First-principles data

Compound; Space group; Case; Theory; Result
triclinic FeCoPt6Cu8; P-1; -; HSE06; net magnetization 0.36 Bohr magnetons per atom
cubic TaRuCoZn; F-43m; (110)-oriented surface, 8.5 Å film; r2SCAN+rVV10; density of states within about 0.2 eV of the Fermi energy 0.613 states/eV per atom
monoclinic Fr4SbAs5; Cm; -; PBEsol; "hole effective mass m_h* harmonically averaged over directions 0.426 m_0; formation energy referenced to the Fmmm phases of Fr2Sb3 and Fr2As3 8.893 meV/atom"
hexagonal EuAuAs; P63/mmc; (11-20)-oriented surface, 8.8 Å film; PBEsol; work function 3.64 eV